Compound; Space group; System; Method; Remark; Result
sphalerite (zinc sulphide); -; nickel substituting for zinc (Ni_Zn), substituted fraction x = 1/16; HSE06; doubtful: it includes the strain energy of another functional's geometry; substitutional energy 1.41 eV
Au6 Hf2 Ru1 (1 0 0); C2/m; 12.0 Å thin film; r2SCAN; -; workfunction 4.39 eV
Te4 Ti5; I4/m; manganese substituting for titanium (Mn_Ti) (12-fold site), dopant: Mn, 10%; PBEsol+SOC; doubtful; net spin magnetic moment per cell 1.879 μ_B
Ca1 Ge1 Mg1 (1 0 0); P4/nmm; 13.1 Å thin film; HSE12s; doubtful: it includes the strain energy of another functional's geometry; specific surface energy 0.93 J/m²
Nb2 Ni1 S6; C2/m; neutral interstitial niobium (Nb_i), 27-site supercell, all Δμ = 0 relative to the elemental phases; N12; doubtful: it includes the strain energy of another functional's geometry; ΔE_f -1.10 eV
Ni2 Ru1 W1 (1 0 0); I-4m2; 7.4 Å thin film; PBEsol; -; specific surface energy 3.20 J/m²
Mg3 Mn1 N3; P-3; neutral nitrogen vacancy (V_N), 42-site supercell, all Δμ = 0 relative to the elemental phases; PET-OMat-S (machine-learned potential); -; ΔE_f 2.28 eV
Ag1 Bi1 Pd6; P4/mmm; -; r2SCAN; -; DOS within ~0.4 eV of E_F 0.717 states/eV per atom
D03 Fe3Ge (1 1 0); -; 6.0 Å thin film; PET-OMat-S (machine-learned potential); -; specific surface energy 1.77 J/m²
Sc8Te; P-62m; neutral B interstitial, 27-atom cell; EV93; -; DOS within ~0.4 eV of E_F 1.112 states/eV per atom
Cd1 Hg1 S1 Se1 (1 0 0); Pmn2_1; 6.3 Å thin film; BEEF-vdW; doubtful: it includes the strain energy of another functional's geometry; specific surface energy 0.26 J/m²
As1 Au1 Sr1; P-6m2; neutral interstitial arsenic (As_i), 36-site supercell, all Δμ = 0 relative to the elemental phases; HSE06; doubtful: it includes the strain energy of another functional's geometry; ΔE_f 1.87 eV
Al1 Ga2 Ni2 (11-20); P-3m1; 6.0 Å thin film; HSE06; -; DOS within ~0.2 eV of E_F 0.346 states/eV per atom
Co4 Ga3 Ge1; P4/mmm; -; PBEsol; -; "single-crystal elastic constant C13 166.0 GPa; single-crystal elastic constant C33 245.2 GPa; single-crystal elastic constant C44 80.51 GPa; maximum spin magnetic moment on a single atom 0.564 μ_B; Poisson's ratio ν_H in the Hill approximation 0.354; longitudinal acoustic velocity (polycrystalline average) 5.464 km s⁻¹"
Zr2Ti6Si7Ge; Cm; neutral Si vacancy (site 3 of 5), 32-atom cell; r2SCAN; -; DOS within ~0.4 eV of E_F 0.501 states/eV per atom
Au1 Pd2 Zn6; P-62m; neutral palladium vacancy (V_Pd), 27-atom supercell; r2SCAN; -; "mean outward relaxation of the nearest neighbours around the defect -0.075 Å; largest host-atom relaxation distance 0.225 Å"
Ag4 Br1 Cl5 Cs2; Amm2; -; r2SCAN; -; effective mass of electrons 0.45 m0
InPS2Se2; C2; (100) surface, 11.8 Å film; PET-MAD-S 1.6 (machine-learned potential); -; specific surface energy 0.32 J/m²
MgZn3S2Se2; P3m1; -; r2SCAN; -; "lattice parameter a 3.952 Å; cell length c 25.93 Å"
N1 Zr4; -; slab cut parallel to the (110) plane, ca. 11 Å thick, outermost zirconium exchanged for titanium; HSE06; doubtful; workfunction 3.16 eV
Ca4InSnGe4; P4/m; -; BEEF-vdW; -; DOS within ~0.4 eV of E_F 0.468 states/eV per atom
Mn2 Ni1 Pt6 (0 0 1); Fmmm; 5.8 Å thin film; HSE06; not the ground state; magnetic moment 1.29 Bohr magnetons per atom
As4 B5 Sb1; R3m; -; HSE06; -; "calculated maximum bandgap in the neighbourhood of the Fermi energy 1.282 eV; calculated HOMO-LUMO gap 1.282 eV"
Au1 Pt1 Sn2 Sr1; P4/nmm; -; PBEsol; -; mean atomic volume 23.5 Å³/atom
In1 Pd3; Pm-3m; cadmium substituting for palladium (Cd_Pd), substituted fraction x = 1/24; r2SCAN; -; DOS within ~0.4 eV of E_F 0.581 states/eV per atom
Al2 Co1 Ru1; Pmm2; neutral carbon interstitial (C_i), 24-atom supercell; HSE06; -; DOS within ~0.4 eV of E_F 0.218 states/eV per atom
Cs2PtCl2Br2; Pmm2; Te substituting for Br, 1 in 8; WC; -; "net spin magnetic moment per cell 1 μ_B; maximum spin magnetic moment on a single atom 0.740 μ_B"
La2 Pd1 Zn1; P2_1/m; -; PET-MAD-S 1.6 (machine-learned potential); "doubtful: it relaxed to a cell whose proportions differ from the given one's by over 8%; without LO-TO splitting"; highest phonon wavenumber at q = 0 (without LO–TO splitting) 141 cm⁻¹
Be1 Se1 Te2 Zn2 (11-20); P3m1; 4.1 Å thin film; PBEsol; -; specific surface energy 0.30 J/m²
Cd2 O1 Se1 (1 1 0); Cmc2_1; 10.8 Å thin film; HSE06; doubtful: the cells may differ in a second way, such as a distortion that only some of them made, so their differences needn't come from the stated change; ionization potential (IP) 6.17 eV
Ag3 Cu1 La4; P4/mmm; zinc substituting for silver (Zn_Ag) (8-fold site), substituted fraction x = 1/12; PBEsol; -; DOS within ~0.4 eV of E_F 1.058 states/eV per atom
Ag1 Mo1 Pt2 (1 1 0); P4/mmm; 5.9 Å thin film; HISS+SOC; -; calculated VBM–CBM gap 0.00 eV